Compound & Space group & Case & Functional & Result \\
\hline
In$_{2}$SnTe (indium tin telluride) & I$\bar{4}$2d & p-type conduction & HSE06+SOC & absolute Seebeck coefficient S(T = 600 K) at doping level N = 1e+18 cm⁻³ -22 uV/K; absolute Seebeck coefficient S(T = 600 K) at doping level N = 1e+19 cm⁻³ 315 uV/K; absolute Seebeck coefficient S(T = 600 K) at doping level N = 1e+20 cm⁻³ 168 uV/K; absolute Seebeck coefficient S(T = 600 K) at doping level N = 1e+21 cm⁻³ 64 uV/K \\
YFeO$_{4}$ (yttrium iron oxide) & I4$_{1}$/amd & temp. 600 K & r²SCAN+U & κ$_{ph}$ 3.9 W/m·K; monoisotopic lattice thermal conductivity 3.9 W/m·K; lattice thermal conductivity at a grain size of 100 nm 3.3 W/m·K; thermal diffusivity due to phonons 1.3 mm²/s; isochoric heat capacity Cv 2.91 MJ/(m³ K); heat-capacity-weighted anharmonic linewidth (% of frequency) 4.9 \\
CuMgF$_{6}$ (copper magnesium fluoride) & R$\bar{3}$ & - & r²SCAN and HSE06 & static dielectric constant κ 6.0 \\
Na5WO4N & Cmc21 & electrons & r²SCAN+SOC & absolute Seebeck coefficient S(T = 900 K) at doping level N = 1e+18 cm⁻³ -764 uV/K; absolute Seebeck coefficient S(T = 900 K) at doping level N = 1e+19 cm⁻³ -566 uV/K; absolute Seebeck coefficient S(T = 900 K) at doping level N = 1e+20 cm⁻³ -368 uV/K; absolute Seebeck coefficient S(T = 900 K) at doping level N = 1e+21 cm⁻³ -174 uV/K \\